Simulation summary

NaAlGe3O8 (space group Cm) by PET-MAD, harmonic (on a structure that the potential relaxed and DFT didn't) → lowest zone-center optical phonon frequency (MLIP, imaginary shown as negative) -45 1/cm, highest Γ-point phonon frequency without LO-TO splitting (machine-learning potential) 853 1/cm, minimum phonon frequency over cell-doubling q-points with a machine-learned interatomic potential (negative values denote imaginary frequencies) -44 1/cm, largest imaginary phonon frequency from a machine-learning potential (given as negative, 0 if none) -45 1/cm, MLIP maximum phonon frequency 879 1/cm